| Crystal | Method | Remark | Result |
|---|---|---|---|
| one F atom on free-standing monolayer 1H-WSe2 with one Se vacancy in the upper face | RPBE-D3(0) on r2SCAN+rVV10 geometries | r2SCAN+rVV10 missed the one such barrier measured; bonds of the sheet break open; the atom probably desorbs more easily than it passes; partly strain, at r2SCAN+rVV10's lattice constant | barrier to pass through the sheet from where it lands (from above) 4.83 eV; barrier to pass through the sheet from where it lands (from below) 2.77 eV |
| one Ca adatom on free-standing monolayer 1H-MoS2 with one Mo replaced by Nb | r2SCAN+rVV10 | not checked against measurements | barrier to pass through the sheet from where it lands 7.91 eV |
| single Y atom on Se-deficient freestanding monolayer InSe, one Se atom removed from the top surface | HSE06+rVV10 on r2SCAN+rVV10 geometries | not checked against measurements; may not be converged; a trap on the path costs more to leave; from below, a trap on the path costs more to leave | barrier to pass through the sheet from where it lands (from above) 0.75 eV; barrier to pass through the sheet from where it lands (from below) 0.33 eV |
| Re single atom on defective free-standing 1H-MoSe2 monolayer with a seven-atom vacancy (1 Mo + its 6 Se neighbours) | RPBE on r2SCAN+rVV10 geometries | not checked against measurements; the empty opening is metastable; a trap on the path costs more to leave; leaving the opening costs more | barrier to pass through the sheet from where it lands 0.76 eV |
| lone zinc adatom on suspended monolayer 1H-MoTe2 with a molybdenum monovacancy | r2SCAN+rVV10 | not checked against measurements; a trap on the path costs more to leave | barrier to pass through the sheet from where it lands 0.41 eV |
| Cs adatom on a free-standing 1H-NbS2 monolayer with a V_S2 column vacancy (top and bottom S of the same column missing) | rev-vdW-DF2 | not checked against measurements | barrier to pass through the sheet from where it lands 4.72 eV |
| isolated Cs atom on substrate-free single-layer h-BN with a 21.8° misorientation tilt boundary of pentagons and heptagons having homonuclear N-N bonds | HSE06+rVV10 on r2SCAN+rVV10 geometries | not checked against measurements; from below, a trap on the path costs more to leave | barrier to pass through the sheet from where it lands (from above) 10.18 eV; barrier to pass through the sheet from where it lands (from below) 10.17 eV |
| system of one Si atom and a single unsupported 1H-WS2 sheet without defects | HSE06-D3(BJ) on r2SCAN+rVV10 geometries | r2SCAN+rVV10 missed the one such barrier measured; bonds of the sheet break open; the atom probably desorbs more easily than it passes; assumes that the spin changes freely; partly strain, at r2SCAN+rVV10's lattice constant | barrier to pass through the sheet from where it lands 2.91 eV |